Calculated properties

formula & system & method & remark & cluster binding energy per atom vs. separated adatoms on the surface (positive = bound) [eV] & energy cost of splitting off one atom as an isolated adatom [eV] & formation energy per atom relative to the bulk metal [eV] & Eb = (E_slab + n E_atom − E_cluster/slab)/n [eV] & energy to split into supported clusters of 3 and 2 atoms [eV] \\
\hline
a 5-atom Mo cluster on bare Si(100), with buckled dimers (p(2×2)) & lowest form found, unreacted with the surface & r2SCAN+rVV10 & this method missed its lab check; an atom lies within the surface; rests on an intact structure that is metastable against reacting with the surface & 0.58 & 0.34 & 1.31 & 4.67 & 0.71 \\